r²SCAN run on ordered Ba0.25Sr0.75Pt2 [#160] finished: bulk modulus = 126 GPa
HSE run on Cu2YLaO2Te2 [#99] finished: calculated band gap = 2.02 eV
r²SCAN run on In2Pt2La [#139] finished: quadrupole coupling size (In) = 87.0 MHz, highest NQR line (In) = 14.5 MHz
r²SCAN+rVV10 run on Bi3Pt4CaBa2 [#115] finished: mean Bader basin volume (Ba) = 27.1 Å³, mean Bader basin volume (Ca) = 14.0 Å³, mean Bader basin volume (Pt) = 28.6 Å³, mean Bader basin volume (Bi) = 26.3 Å³